With LDA, we obtain for a tetragonal WPt$_{2}$Ni(100) slab [#139] (d$_{slab}$ = 7.6 Å) (remark: doubtful: it includes the strain energy of another functional's geometry) a surface energy of 3.2 J/m².